Simulation summary

r2SCAN + SOC run on tetragonal barium aluminum silicide (BaAl2Si2) (space group #139), hole carriers (remark: The undoped crystal's own electrons and holes change the coefficient by 10 μV/K or more up to 10²¹ per cm³ at 300 K, up to 10²¹ at 600 K and up to 10²¹ at 900 K, and the second set's often at heavier doping and lower temperature too. Those values hang on the overlap, and on giving electrons and holes the same relaxation time. r2SCAN can close a real gap. HSE06 gives these bands no gap) finished: 900 K Seebeck coefficient when doped to 1e+18 carriers per cubic centimeter = 3 μV K⁻¹, 900 K Seebeck coefficient when doped to 1e+19 carriers per cubic centimeter = 3 μV K⁻¹, 900 K Seebeck coefficient when doped to 1e+20 carriers per cubic centimeter = 3 μV K⁻¹, 900 K Seebeck coefficient when doped to 1e+21 carriers per cubic centimeter = 6 μV K⁻¹
DFT (r2SCAN) run on monoclinic K3VO2(SO4)2 (space group #4) (remark: signs depend on the cell's orientation) finished: ionic contribution to the Pockels coefficient r22 = -0.91 pm/V, ionic contribution to the Pockels coefficient r32 = 0.46 pm/V, ionic contribution to the Pockels coefficient r41 = 0.68 pm/V, ionic contribution to the Pockels coefficient r63 = -0.06 pm/V, ionic contribution to the Pockels coefficient r43 = 0.28 pm/V, ionic contribution to the Pockels coefficient r52 = 0.02 pm/V
r2SCAN+rVV10 run on rhombohedral Ba6AsP3 (space group #146), T = 600 K finished: median phonon mean free path for heat conduction = 11 nm, median phonon group velocity (heat-carrying modes) = 1.4 km s⁻¹, median relaxation time of heat-carrying phonons = 7.5 ps
DFT (r2SCAN) run on BaTa2O6 (space group C2/m), at 300 K finished: cutoff frequency for 50% of the phonon heat transport = 50 1/cm, cutoff frequency for 90% of the phonon heat transport = 319 1/cm
r2SCAN+rVV10 run on tetragonal rubidium potassium calcium antimonide (RbKCa2Sb2) (space group #99), T = 300 K finished: lattice thermal conductivity = 1.3 W/m·K, isotopically pure lattice thermal conductivity = 1.3 W/m·K, κ_lat (grain size 100 nm) = 1.0 W/m·K, lattice thermal diffusivity αL = 1.3 mm²/s, volumetric heat capacity at constant volume = 1.02 MJ/(m³ K), anharmonic phonon line width in % of frequency (heat-capacity-weighted average) = 3.6
r2SCAN+U run on tetragonal indium tin molybdenum oxide (InSnMoO6) (space group #102), T = 300 K finished: median phonon mean free path for heat conduction = 60 nm, median phonon group velocity (heat-carrying modes) = 3.6 km s⁻¹, median relaxation time of heat-carrying phonons = 14 ps
r2SCAN + SOC run on ZnInGaSe4 (space group I-4) finished: Seebeck coefficient α at 900 K without doping = -586 μV K⁻¹
DFT (r2SCAN) run on monoclinic monobasic lead sulfate (space group #12) finished: ωLO,max = 1167 1/cm